Relaxed structures from a DFT study of interstitial O near the interface of amorphous HfO2 on monolayer MoS2

They can include metastable forms and reference structures, such as a clean host or a free molecule. Learned potentials proposed many of the starting structures, and made any amorphous part.

A periodic cell (H16Hf92Mo32O193S64, charge -2), relaxed in HSE06+D3(BJ):
397
Lattice="12.6898 10.9897 0 -12.6898 10.9897 0 0 0 19.6023" pbc="T T T"
S 1.413 1.338 1.548
S -3.339 4.077 1.538
S -0.164 4.08 1.542
S -4.945 6.839 1.53
S -1.754 6.824 1.515
S 1.42 6.832 1.541
S 7.738 6.837 1.518
S -9.677 9.594 1.543
S -6.523 9.576 1.55
S -3.337 9.589 1.527
S -0.151 9.59 1.514
S 9.345 9.603 1.546
S -8.126 12.337 1.539
S -4.943 12.325 1.487
S -1.733 12.339 1.528
S 1.425 12.332 1.549
S 7.738 12.33 1.534
S -6.541 15.077 1.524
S -3.334 15.067 1.51
S -0.149 15.071 1.529
S 6.156 15.078 1.547
S -1.749 17.815 1.502
S 1.43 17.825 1.536
S -0.15 20.58 1.514
S 2.988 4.085 1.57
S 4.555 6.852 1.576
S 3.01 9.595 1.551
S 6.154 9.59 1.566
S 4.571 12.335 1.562
S 10.936 12.336 1.556
S 3 15.074 1.577
S 4.565 17.842 1.578
Mo -1.747 8.668 3.04
Mo -3.345 11.418 3.031
Mo -4.934 14.158 3.034
Mo -3.352 16.904 3.034
Mo -1.74 19.647 3.037
Mo -0.171 0.412 3.079
Mo -1.756 3.18 3.087
Mo 1.407 3.164 3.098
Mo -6.52 5.926 3.08
Mo -3.353 5.921 3.054
Mo -0.171 5.918 3.068
Mo 2.99 5.917 3.099
Mo 6.165 5.916 3.066
Mo -8.103 8.678 3.097
Mo -4.927 8.671 3.069
Mo 1.416 8.665 3.068
Mo 4.58 8.672 3.105
Mo 7.748 8.659 3.065
Mo -9.697 11.417 3.09
Mo -6.52 11.416 3.053
Mo -0.167 11.41 3.071
Mo 2.991 11.418 3.102
Mo 6.163 11.418 3.093
Mo 9.331 11.424 3.072
Mo -8.105 14.162 3.085
Mo -1.753 14.172 3.062
Mo 1.411 14.157 3.1
Mo 4.586 14.163 3.103
Mo 7.753 14.166 3.066
Mo -0.166 16.908 3.056
Mo 2.998 16.911 3.099
Mo 1.422 19.655 3.066
S -4.921 12.32 4.547
S 1.395 1.323 4.619
S -3.353 4.102 4.607
S -0.176 4.103 4.62
S 3.005 4.082 4.637
S -4.923 6.846 4.605
S -1.776 6.841 4.575
S 1.403 6.84 4.62
S 4.594 6.825 4.629
S 7.765 6.823 4.591
S -9.697 9.583 4.625
S -6.5 9.599 4.62
S -3.328 9.589 4.582
S -0.17 9.569 4.585
S 2.983 9.577 4.632
S 6.181 9.578 4.634
S 9.356 9.554 4.561
S -8.093 12.329 4.618
S -1.78 12.334 4.592
S 1.387 12.317 4.625
S 4.581 12.33 4.64
S 7.749 12.342 4.615
S 10.911 12.324 4.613
S -6.497 15.072 4.598
S -3.358 15.08 4.583
S -0.184 15.097 4.608
S 3.003 15.08 4.643
S 6.185 15.088 4.617
S -1.773 17.815 4.569
S 1.406 17.828 4.615
S 4.595 17.831 4.629
S -0.165 20.547 4.586
H 9.061 10.064 6.678
H -1.415 7.48 6.885
O -5.253 13.453 6.984
H -1.306 18.354 6.968
H -3.69 3.381 7.153
O -0.842 10.619 7.235
H -4.313 11.602 7.249
O -10.305 12.99 7.234
O 2.578 13.005 7.181
O -0.375 13.544 7.188
O -0.693 2.573 7.348
H 6.181 5.505 7.319
O -0.564 7.53 7.327
O 11.885 10.648 7.268
O 9.134 10.752 7.343
O -3.513 11.061 7.342
H -4.33 13.684 7.271
O -0.441 18.499 7.362
O 6.659 6.331 7.478
Hf 10.698 12.153 7.549
H 6.387 16.417 7.484
O 1.466 4.778 7.573
O -5.975 6.331 7.602
O 3.52 6.71 7.591
O 1.707 15.787 7.608
O 3.67 17.678 7.591
Hf -1.838 12.334 7.652
O 5.397 14.877 7.747
O -7.634 15.031 7.717
O -8.417 9.796 7.841
O 4.297 9.8 7.817
O 8.91 13.761 7.898
O -10.812 9.756 7.966
O 1.88 9.798 7.969
O -3.06 13.853 8.137
O 5.191 12.056 8.247
Hf 3.694 15.791 8.241
Hf 0.974 2.857 8.348
Hf 3.406 4.863 8.3
O -1.76 5.015 8.336
Hf -9.692 11.479 8.328
Hf 3.113 11.499 8.309
O -7.679 12.077 8.306
Hf 1.177 13.879 8.281
Hf -0.095 9.311 8.381
O -1.502 16.071 8.396
Hf -0.049 20.278 8.433
O 7.558 8.951 8.483
O -5.148 9.054 8.46
Hf -6.441 13.687 8.516
Hf 0.007 5.847 8.56
Hf 3.195 8.275 8.646
Hf 6.596 13.557 8.649
Hf 0.23 16.845 8.602
Hf -9.417 8.225 8.678
Hf 5.975 10.183 8.847
Hf -6.753 10.248 8.877
O 1.25 7.521 9.076
O 1.329 18.545 9.127
Hf 7.206 6.981 9.204
O 0.984 1.122 9.322
Hf -5.492 7.162 9.274
O -5.239 11.638 9.272
O 7.498 11.631 9.255
O 1.103 12.16 9.281
O -2.023 8.815 9.377
Hf 9.088 10.027 9.409
Hf -3.568 10.147 9.351
O 10.449 11.683 9.445
O -3.575 17.41 9.36
O -1.987 19.816 9.384
O -3.637 6.417 9.47
O -2.037 11.609 9.528
O 3.1 14.235 9.519
Hf -3.032 15.32 9.469
O -5.217 15.359 9.477
O 2.881 3.262 9.592
Hf -3.113 4.4 9.642
O -7.406 8.119 9.611
O 5.284 8.079 9.554
O 7.475 15.322 9.571
O 0.486 4.289 9.863
O 0.778 15.258 9.985
O 3.647 16.639 10.106
O 3.64 5.597 10.193
O 0.415 9.748 10.343
O -9.586 11.152 10.339
O 3.167 11.169 10.317
O 0.424 20.699 10.385
O -0.52 6.565 10.459
O 5.941 13.511 10.517
O -0.466 17.545 10.459
O -1.605 3.188 10.606
O -6.749 13.551 10.566
O -1.488 14.187 10.575
O 3.048 8.319 10.764
O -4.262 8.575 10.824
O -6.962 10.612 10.799
O 5.779 10.558 10.776
O 3.071 19.288 10.836
Hf -2.5 7.369 10.919
O 8.461 8.519 10.851
Hf -2.478 18.296 10.903
O 6.487 6.2 11.031
O 8.545 13.607 11.036
O -6.196 6.236 11.054
O -4.103 13.675 11.063
Hf 0.843 7.986 11.16
Hf -11.543 11.511 11.215
Hf 1.157 11.532 11.166
Hf 0.882 18.934 11.225
Hf 4.631 6.993 11.275
O 8.864 10.91 11.315
O -3.789 10.955 11.287
Hf 10.291 12.541 11.324
Hf -2.363 12.586 11.309
Hf 2.802 15.047 11.343
O -2.439 5.351 11.384
Hf 7.092 12.048 11.421
Hf -5.583 12.083 11.361
O -2.416 16.327 11.373
Hf 4.613 17.919 11.358
Hf 2.972 3.994 11.473
Hf -5.797 15.137 11.493
Hf 6.797 15.154 11.535
Hf -0.503 4.685 11.634
Hf -0.499 15.686 11.62
Hf 4.024 10.192 11.849
Hf -8.682 10.175 11.865
O 1.502 5.376 11.977
O 1.489 16.55 11.982
O 1.792 2.306 12.111
O -1.066 8.29 12.112
O 1.78 13.324 12.061
O -1.073 19.242 12.121
O -0.66 0.774 12.219
O -0.618 11.789 12.223
O 4.827 15.382 12.199
O 4.908 4.273 12.288
O -7.448 8.604 12.483
O 5.231 8.604 12.48
O -10.645 10.257 12.522
O 2.054 10.258 12.468
Hf -4.413 9.337 12.732
Hf 8.267 9.305 12.752
O -4.535 4.702 13.014
O -3.416 7.423 12.969
O 1.508 7.889 13.009
O 4.535 11.615 13.042
O 6.825 13.447 13.027
O -4.499 15.692 13.044
O -3.42 18.399 12.999
O 3.762 6.56 13.121
O -5.565 10.893 13.126
O -8.198 11.574 13.11
O -5.818 13.421 13.051
O 1.495 18.912 13.09
O 7.135 10.894 13.178
O 3.764 17.587 13.229
O -2.851 12.699 13.304
O 9.797 12.691 13.303
O -0.383 3.596 13.374
O -0.361 14.627 13.367
O -2.725 9.854 13.517
O 9.948 9.853 13.529
O -0.493 6.172 13.637
O 2.754 15.063 13.626
O 2.807 4.027 13.693
O -0.486 17.193 13.722
Hf 1.803 6.086 13.967
Hf -1.631 7.968 14.036
Hf 1.766 17.094 14.018
Hf -1.642 18.963 14.043
Hf 1.325 2.615 14.143
Hf -1.489 11.364 14.124
Hf 11.177 11.366 14.146
Hf 1.324 13.618 14.116
O -6.669 6.012 14.2
O 6.037 5.985 14.2
Hf -7.622 7.832 14.349
Hf 5.024 7.756 14.322
Hf -4.139 14.023 14.258
Hf 8.535 14.038 14.256
Hf 4.67 4.482 14.42
Hf -4.627 6.316 14.378
O -5.47 8.35 14.391
O 7.19 8.341 14.393
Hf 1.61 9.466 14.359
Hf -6.772 11.896 14.408
Hf 5.894 11.916 14.424
Hf 4.605 15.532 14.398
Hf -4.62 17.291 14.398
Hf 1.598 20.468 14.421
O -0.422 9.597 14.53
O -0.44 20.605 14.545
O 1.708 11.544 14.645
O -10.993 11.547 14.694
O 3.566 9.121 14.813
O -9.137 9.113 14.869
O -2.678 6.208 15.114
O -7.876 13.513 15.13
O 4.79 13.554 15.086
Hf -1.109 4.804 15.153
Hf -1.116 15.804 15.203
O -2.672 17.215 15.158
O -0.242 1.786 15.349
O 0.952 4.58 15.308
O -0.228 12.771 15.331
O 0.937 15.563 15.332
O -2.501 3.307 15.436
O 1.374 7.55 15.356
O 1.344 18.549 15.425
O -4.859 4.566 15.491
O 3.466 5.857 15.452
O -5.141 12.8 15.533
O 7.53 12.812 15.514
O -2.486 14.29 15.454
O -4.848 15.543 15.516
O 3.388 16.777 15.514
O -6.948 10.29 15.624
O 5.713 10.343 15.658
O -2.48 11.542 15.805
O 10.19 11.559 15.821
O -2.726 8.734 15.87
O 9.961 8.746 15.893
O 2.272 2.609 16.108
O 2.277 13.605 16.08
O 5.249 7.841 16.35
O -0.686 6.557 16.41
O -7.435 7.828 16.387
O -4.826 6.965 16.467
O 7.853 6.97 16.485
O -0.691 17.505 16.524
Hf -5.602 8.934 16.588
Hf 7.074 8.932 16.564
O 1.66 9.693 16.62
O -7.385 15.519 16.593
O 5.299 15.529 16.582
O -11.042 9.7 16.681
Hf -11.399 11.735 16.73
Hf 1.302 11.729 16.687
Hf 3.903 9.536 16.823
Hf -8.793 9.522 16.866
Hf -1.458 2.115 17.028
Hf -1.441 13.086 17.022
O -0.844 4.102 17.138
Hf -2.497 7.138 17.095
Hf -8.438 13.468 17.081
Hf 4.25 13.485 17.053
Hf -2.503 18.142 17.128
Hf 0.843 7.746 17.222
O -4.59 10.551 17.166
O 8.085 10.55 17.162
O -0.836 15.061 17.171
Hf 1.235 4.006 17.278
Hf -5.475 5.096 17.307
Hf -2.405 10.206 17.338
O -9.335 11.543 17.297
O 3.359 11.546 17.261
Hf 1.242 14.985 17.288
Hf -5.472 16.084 17.323
Hf 0.834 18.723 17.287
Hf 3.816 6.008 17.424
Hf 10.272 10.216 17.36
O -0.594 11.13 17.396
O 12.077 11.153 17.418
Hf -4.919 12.572 17.494
Hf 7.759 12.57 17.478
Hf 3.812 16.98 17.456
O 1.645 5.943 17.831
O 3.072 7.934 17.78
O 3.074 18.915 17.82
O -1.053 8.478 17.919
O -6.871 12.573 17.898
O 5.813 12.597 17.883
O 1.654 16.914 17.883
O -1.062 19.495 17.944
O 0.557 2.245 18.013
O 3.261 4.023 18.026
O 0.585 13.205 17.995
O 3.267 14.988 18.043
O -7.034 9.529 18.13
O 5.65 9.481 18.127
O -4.861 14.449 18.142
O 7.84 14.451 18.115
O -3.503 5.681 18.21
O -3.694 8.534 18.245
O -2.923 12.287 18.178
O 9.749 12.298 18.188
O -3.51 16.673 18.227
O 8.991 8.55 18.272
H -6.861 10.425 18.447
O -7.001 6.078 18.52
O 5.676 6.113 18.502
H 5.837 10.355 18.49
H -3.137 4.894 18.618
H -3.137 15.891 18.64
H 5.835 6.896 19.032
H -6.838 6.822 19.102
H -3.79 8.422 19.192
H 8.877 8.424 19.214
